Within HSE06, a cobalt-for-silicon substitution in zinc-blende Si0.5Ge0.5 (an ordered alloy, charge 0, spin 1/2, about C3v symmetry, nucleus: Si with 4 Ge at 2.39 to 2.40 Å, 3.92 Å from the atom with the most spin, mean of 3 alike) (remark: may be spin-contaminated; the isotropic part lacks core polarization) is found to have an eigenvalue of A(²⁹Si) closest to zero of -7.10 MHz, a ²⁹Si hyperfine parameter A2 (principal values ordered by magnitude) of -8.74 MHz and a silicon-29 hyperfine interaction along the principal axis of strongest coupling of -9.25 MHz.
A pair made of a vacancy and lithium at an interstitial site in diamond cubic Si (No. 227) (charge +1, spin 1, about C3v symmetry, nucleus: Si with 4 Si at 2.36 to 2.37 Å, 3.69 Å from the atom with the most spin, mean of 3 alike) was studied in HSE06 (remark: the isotropic part lacks core polarization), where its eigenvalue of A(²⁹Si) closest to zero equals -8.31 MHz, its ²⁹Si hyperfine parameter A2 (principal values ordered by magnitude) equals -8.83 MHz and its silicon-29 hyperfine interaction along the principal axis of strongest coupling equals -16.4 MHz.
A rhodium-for-silicon substitution in beta-Si3N4 (No. 176) (charge 0, spin 1/2, about Cs symmetry, nucleus: Si with 4 N at 1.71 to 1.75 Å, 2.96 Å from the atom with the most spin, mean of 2 alike) was studied in HSE06 (remark: the isotropic part lacks core polarization), where its eigenvalue of A(²⁹Si) closest to zero equals -6.49 MHz, its ²⁹Si hyperfine parameter A2 (principal values ordered by magnitude) equals -6.71 MHz and its silicon-29 hyperfine interaction along the principal axis of strongest coupling equals -9.31 MHz.
A pair made of a sulfur-for-carbon substitution and a vanadium-for-silicon substitution in 4H-SiC (No. 186) (4H polytype, charge +2, spin 1/2, on the quasi-cubic site of C and the quasi-cubic site of Si, about Cs symmetry, nucleus: Si with 4 C at 1.87 to 1.90 Å, 3.19 Å from the atom with the most spin, mean of 2 alike) was studied in HSE06 (remark: the isotropic part lacks core polarization), where its eigenvalue of A(²⁹Si) closest to zero equals -6.86 MHz, its ²⁹Si hyperfine parameter A2 (principal values ordered by magnitude) equals -7.29 MHz and its silicon-29 hyperfine interaction along the principal axis of strongest coupling equals -8.90 MHz.